First-principles data

## FeCo$_2$Ga (space group Fm$\bar{3}$m), In$_{Fe}$ defect, sublattice concentration 1/8
GGA-PBEsol results
N(E) within ~0.4 eV of E$_F$: 0.491 states/eV per atom
electron spin polarization in an energy window around E$_F$: -0.47 %
net spin magnetization integrated over the cell: 35.19 Bohr magnetons
maximum atom-resolved spin moment: 2.786 Bohr magnetons

## Fr$_2$TaOCl$_5$(100) surface (space group I4mm), 10.6 Å thick layer
HSE results
E$_{vac}$ − E$_{VBM}$: 7.54 eV

## CoNiCu$_2$(11$\bar{2}$0) surface (space group P$\bar{6}$m2), 7.4 Å thick layer
MACE-MPA-0 (machine-learned potential) results
E$_{surf}$: 1.95 J m⁻²

## BaLa4FeCu4O13 (space group P4/m)
HSE results
N(E) within ~0.4 eV of E$_F$: 0.101 states/eV per atom
electron spin polarization in an energy window around E$_F$: -0.76 %
maximum atom-resolved spin moment: 4.064 Bohr magnetons